With rev-vdW-DF2, we obtain for an ordered monolayer of the thiol C11H25NS (R-SH → RS* + H*, R = 11-aminoundecyl, H* on a surface anion) on bare rutile TiO2(110) (5.23 molecules per nm², 2 per cell) (remark: this kind of calculation missed its lab check; sensitive to the slab's thickness; not every molecule is bonded to the surface; protons moved, so the layer isn't quite the equation's product) a monolayer thickness (from the uncoated surface's top atom to the molecules', not counting H) of 15.5 Å. With rev-vdW-DF2, we obtain for an ordered monolayer of the carboxylic acid C7HF5O2 (R-COOH → RCOO* + ½ H2, R = pentafluorophenyl) on unmodified silver (111) (3.97 molecules per nm², 2 per cell) (remark: this kind of calculation missed its lab check) a monolayer thickness (from the uncoated surface's top atom to the molecules', not counting H) of 7.9 Å.